Calculated properties

[r2SCAN] a-In–Ga–Zn–O with cation ratio In:Ga:Zn = 2:1:1, O atom (bonded to 1 In, 2 Ga and 1 Zn; 3.57 Å from the defect) at interstitial H (charge +1; as a hydroxyl; nearest metals Ga at 2.4 Å, Ga at 2.6 Å, Ga at 2.8 Å, In at 3.1 Å and Zn at 3.1 Å) (remark: such values missed their lab check; a learned potential made the glass): quadrupole coupling C_Q of ¹⁷O = 4.33 MHz, field-gradient asymmetry η = 0.66
[rev-vdW-DF2] TiCl4 adsorbate on the Si/Ti-terminated Ti5Si3(0001) facet (remark: the program warned about an electronic state): zero-point energy change on adsorption = 0.02 eV, net Bader charge on the adsorbate = -0.75 e, work function change on adsorption (one adsorbate per 1.44 nm²) = 0.66 eV, highest harmonic wavenumber of the adsorbate = 377 cm-1
[RPBE on r2SCAN geometries] TiN [Fm-3m], dissolved In, rich limits set by the pure elements or spontaneous vacancies, ignoring other compounds (remark: the same calculation in r2SCAN missed its lab check; this route is in doubt): equilibrium activation energy of diffusion by N vacancies, from its most stable site (Ti-rich) = 6.05 eV, equilibrium activation energy of diffusion by N vacancies, from its most stable site (N-rich) = 11.34 eV
[r2SCAN ΔSCF] a-In–Ga–Zn–O with cation ratio In:Ga:Zn = 2:1:2, O atom (neighbours Zn at 1.95 Å (which has 4 O), Zn at 2.00 Å (4 O), Zn at 2.05 Å (5 O), In at 2.34 Å (5 O); 2.66 Å from the defect) at an O vacancy holding one H (charge -1; as H on metal; the missing O was bonded to 1 In, 1 Ga and 1 Zn; nearest metals Ga at 1.8 Å, Zn at 1.9 Å, Zn at 2.5 Å, In at 2.7 Å and Ga at 3.6 Å) (remark: not checked against measurements; a learned potential made the glass; it may ionize in a larger cell; metals trap two of the electrons, and in HSE06 such forms are almost never as stable as charge +1; without the cell's charged background, about 0.2 eV higher per unit of positive charge): core-level O 1s binding-energy shift (relative to its element's mean in the defect-free film) = -0.66 eV
[ωB97M-V//r2SCAN+rVV10] NiF2 surface with (110) orientation, reaction Ni(hfac)* + F* + Hhfac(g) → Ni(hfac)2* + HF(g) at a top Ni atom (originally bonded to 5 F), 1.20 nm² supercell (remark: not checked against measurements; crowded by its periodic images): reaction energy of the ligand's uptake = 0.30 eV
[RPBE-D3(0) on r2SCAN+rVV10 geometries] one B atom on free-standing monolayer 1H-WS2 with two S vacancies, one in each face and as close as they can be (remark: barely checked against measurements): binding energy (at its deepest site, against the free atom, positive if bound) = 5.11 eV, energy relative to an adatom on the pristine sheet (at its deepest site) = -3.08 eV
[G0W0@ωB97X-D3(BJ)//ωB97X-D3(BJ)] gaseous GaH2(NiPr2), name: (diisopropylamido)dihydridogallium: binding energy of occupied level 1 (counted from the highest, with levels of like energy grouped) = 8.2 eV
[HSE06-D3(BJ)//r2SCAN+rVV10] periodic bulk crystal of CuCl2 [C2/m], etch reaction CuCl2(s) + iPrOH(g) → CuCl(OiPr)(g) + HCl(g) (remark: only r2SCAN+rVV10 has a lab check's verdict): overall reaction energy per atom removed = 2.72 eV
[ωB97M-V/SMD//B3LYP-D4] aqueous reaction of water with the Sc2O3 model cluster ScCl2(H2O)-OSc(OH)2(H2O) that breaks the Sc–O bond, hydrolytic cleavage in neat water with 3 additional explicit waters (remark: this method missed its lab check; the change with temperature is unreliable; the metal has fewer neighbors than in many solids, so may react far more easily than its film; the metal may hold too few waters; ωB97M-V's barriers on metals are below measured ones; forms with a further bridge, which can be much lower, were left out): Gibbs energy barrier at 80 °C (largest rise from the reactants or any minimum reached first) = 62.3 kJ/mol, log10 of the Eyring rate per bond in s⁻¹ (80 °C, in pure water) = 3.7, Gibbs energy barrier at 160 °C (largest rise from the reactants or any minimum reached first) = 65.3 kJ/mol, log10 of the Eyring rate per bond in s⁻¹ (160 °C, in pure water) = 5.1
[r2SCAN+rVV10] ZrO2(-111) (monoclinic, clean surface), surface Zr atom (bonded to 6 O, and to N of the adsorbate; 1.0 Å below the adsorbate-free surface's top heavy atom; one of 3 alike) beside intact adsorbed ZrCp(NMe2)3, surface coverage 0.75 nm⁻²: shortest bond length Zr-O = 2.09 Å, longest bond length Zr-O = 2.28 Å, bond length Zr-N (to the adsorbate) = 2.43 Å
[LC-ωPBE-D3(BJ)/SMD//B3LYP-D4] H3PO4-mediated In–O bond scission in the In2O3 model cluster In(OH)F(H2O)-OIn(OH)2(H2O) in water, 3 additional explicit water molecules, 1 M etchant, pathway in which the metal first binds the incoming group (remark: this method missed its lab check; the metal has fewer neighbors than in many solids, so may react far more easily than its film; the metal may hold too few waters; ωB97M-V's barriers on metals are below measured ones; forms with a further bridge, which can be much lower, were left out): log10 of the Eyring rate per bond in s⁻¹ (25 °C, 1 mol/L of etchant) = 4.5
[RPBE//rev-vdW-DF2] the reaction COOH* → CO* + OH* on Al-terminated Ni2Al3(10-11): activation barrier from the adsorbed reactant = 0.67 eV
[RPBE//r2SCAN+rVV10] clean Ir(111), reaction Co(C5H5)(CO)* → Co(C5H5)* + CO* (further dissociation; following CoCp(CO)2 → Co(C5H5)(CO)* + CO*; the grafted Co is bonded to three Ir of the surface), 1.02 nm² supercell (remark: not checked against measurements; a structure isn't fully relaxed; other bonds change too; the saddle may be that of another motion; the starting surface has a lower form): activation barrier (largest rise from a minimum to a saddle) = 0.01 eV
[r2SCAN] amorphous In2O3, O atom (bonded to 3 In; 3.48 Å from the defect) at interstitial H (charge -1; as a hydroxyl; nearest metals In at 2.5 Å, In at 2.6 Å, In at 2.8 Å, In at 2.8 Å and In at 3.0 Å) (remark: such values missed their lab check; a learned potential made the glass; it may ionize in a larger cell; metals trap two of the electrons, and in HSE06 such forms are almost never as stable as charge +1; includes a lasting rearrangement of the glass): quadrupole coupling C_Q of ¹⁷O = 1.76 MHz, field-gradient asymmetry η = 0.64
[HSE06] amorphous Al2O3/amorphous InGa3Zn2O8 heterostructure, Al atom (bonded to 4 O at 1.73 to 1.80 Å; 3.3 Å from the defect's centre; 2.2 Å into the amorphous Al2O3 from the interface) at an O vacancy (charge 0; 1.2 Å into the amorphous Al2O3 from the interface) in a stack (remark: one small model of the interface; includes a wider rearrangement of the stack; atoms move off their sites): intrinsic-atomic-orbital (IAO) charge of Al (ground state) = 1.32 e
[r2SCAN] F-43m ZnTe containing 5.6×10²⁰ cm⁻³ of Cu_Zn defects (3.12% of Zn sites), periodic dopant array, charge state q = 0, cell fixed to the undoped r2SCAN+rVV10 lattice, no SOC (remark: not checked against measurements): energy of the conduction valley at L relative to the band edge (undoped host) = 0.355 eV, change on doping in the energy of the conduction valley at L relative to the band edge = 0.000 eV
[HISS] •Si≡C3 center with O added close to the SiO2/4H-SiC{0001} interface of model 3, at a depth of 0.7 Å in 4H-SiC, measured from interface 1 between its Si face (0001) and SiO2 (remark: one site in one model; shallow levels aren't counted; a lower structure may be missing; the passivant also bonds to other atoms; the defect moves or rebonds away from this site): stable charge with the Fermi level at the VBM of 4H-SiC = 1 e, stable charge with the Fermi level at the CBM of 4H-SiC = -1 e
[rev-vdW-DF2] CH4 adsorbed on Si-terminated tetragonal WSi2(112) precovered with 4.8 CH3 per nm², supercell area of 1.24 nm²: C-H bond length within the adsorbate = 1.10 Å
[LAK with a full core hole on r2SCAN geometries] low-density a-InGaZnO4 (ρ = 4.75 g/cm³), O atom (neighbours Ga at 1.85 Å (which has 4 O), In at 2.02 Å (5 O), Zn at 2.07 Å (4 O)), defect-free, melt-quenched sample 7, broadened by 1 eV, energy scale aligned to the experimental peak of ZnO (remark: not checked against measurements; a learned potential made the glass): peak cross-section of the O K-edge absorption (1st of 2 peaks) = 1.03 Mb, peak cross-section of the O K-edge absorption (2nd of 2 peaks) = 0.67 Mb
[r2SCAN on HSE06 geometries] sapphire (Al2O3), La–Hf complex (La_Al–Hf_Al), charge +2, spin 1/2, about C1 symmetry, nucleus: Hf with 6 O at 1.99 to 2.08 Å, part of the defect, 5.39 Å from the atom with the most spin: net spin on the atom (in its Voronoi cell) = 0.000 electrons
[HISS] 4H-SiC [P63mc], Mg–B complex (Mg_Si–B_C), hexagonal Si site plus cubic (k) C site, M(q = 0) = 1 μ_B, M(q = -1) = 0 μ_B (remark: one charge is never the lowest (negative U); such values missed their lab check): emission width at 0 K (electron capture at charge 0) = 0.45 eV
[RPBE] intergranular diffusion of P along the Σ5 (210)[001] symmetrical tilt boundary in fcc Rh (remark: the same calculation in r2SCAN missed its lab check): energy of the substitutional P above the most stable state of P there = 0.18 eV, energy of the pair of substitutional P and a vacancy on Rh sites above the most stable state of P there = 1.15 eV, energy of the P interstitial or interstitialcy above the most stable state of P there = 0.00 eV
[rev-vdW-DF2] Si-terminated hexagonal MoSi2(10-11) with adsorbed SiHBr2 (remark: the surface itself rearranges; a bond is so stretched that an adsorbate may be little more than its pieces; some starts fell apart, so it may be short-lived): net Bader charge on the adsorbate = -0.56 e, highest harmonic wavenumber of the adsorbate = 2053 cm-1
[DD-PBE0 on HSE06 geometries] h-BN [P63/mmc], B–Al complex (B_N–Al_B), at the measured lattice, charge -1, spin 1/2, about Cs symmetry, nucleus: Al with 3 N at 1.77 to 2.05 Å and 1 B at 1.91 Å, part of the defect, 1.91 Å from the atom with the most spin: quadrupole coupling eQVzz/h of ²⁷Al = 20.0 MHz, net spin on the atom (in its Voronoi cell) = 0.122 electrons